Computed values

formula	system	theory	remark	¹⁷O quadrupolar coupling constant C_Q [MHz]	EFG tensor asymmetry
amorphous InGaZnO4 of low density (5.53 g/cm³)	O atom (bonded to 2 In and 1 Ga at 1.83 to 2.13 Å) (the lower in coupling of 2 such), defect-free, quenched sample 6	r²SCAN	such values missed their lab check; a learned potential made the glass; the sign means little, as η is near 1	-4.46	0.97